DFT results

reaction MoH2Cp2* → MoH2(cyclo[CCHCHCHCH])(Cp)* + H* on Mo(110) precovered with 11.4 O per nm², periodic surface cell of 1.75 square nanometres
functional: harmonic transition-state theory on rev-vdW-DF2
remark: this method missed its lab check on clean surfaces' barriers; an adsorbate's ring lies on the surface, and has nearly left its metal; the layer has a lower arrangement that the search missed; the barrier may be far too high, as the path may not begin at the reactant's lowest pose; may be too fast, as any rise to the separated fragments isn't counted
lg(k$_{fwd}$/s⁻¹) at 200 °C: 3.9
lg(k$_{fwd}$/s⁻¹) at 300 °C: 5.6
lg(k$_{fwd}$/s⁻¹) at 400 °C: 6.7

the reaction AlF2I* → AlFI* + F* on Al-terminated NiAl(100)
functional: harmonic transition-state theory on RPBE//rev-vdW-DF2
lg(k$_{fwd}$/s⁻¹) at 200 °C: 8.3
lg(k$_{fwd}$/s⁻¹) at 300 °C: 9.1
lg(k$_{fwd}$/s⁻¹) at 400 °C: 9.7
common logarithm of the rate constant of the back reaction in s⁻¹ per site, at 300 °C and unit coverages: 8.6
log10 γ at 300 °C, γ = reaction probability per gas-surface collision: 0.0

Ir(hfac)(CO)$_2$* → Ir(CF$_3$C(O)CC(CF$_3$)O)(CO)$_2$* + H* on Ir(211) with 4.4 Al atoms nm⁻² preadsorbed, 1.82 nm² cell, hfac: hexafluoroacetylacetonate
functional: harmonic transition-state theory on r2SCAN+rVV10//rev-vdW-DF2
remark: the same calculation in rev-vdW-DF2 missed its lab check on clean surfaces' barriers; it may split as it lands; the barrier may be too high, as the path starts above the reactants' lowest state; may be too fast, as any rise to the separated fragments isn't counted
lg(k$_{fwd}$/s⁻¹) at 200 °C: 0.0
lg(k$_{fwd}$/s⁻¹) at 300 °C: 2.1
lg(k$_{fwd}$/s⁻¹) at 400 °C: 3.5

*SiH$_4$ → *SiH$_3$ + *H on Rh(211) predosed with chlorine to 5.6 atoms nm⁻², periodic surface cell of 1.07 square nanometres
functional: harmonic transition-state theory on rev-vdW-DF2
remark: this method missed its lab check on clean surfaces' barriers; an adsorbed state may be short-lived; only a state on top of the layer, and a chemisorbed one may have been missed; it may split as it lands; no saddle, as the path falls straight to the products
lg(k$_{fwd}$/s⁻¹) at 200 °C: 11.7
lg(k$_{fwd}$/s⁻¹) at 300 °C: 11.6
lg(k$_{fwd}$/s⁻¹) at 400 °C: 11.4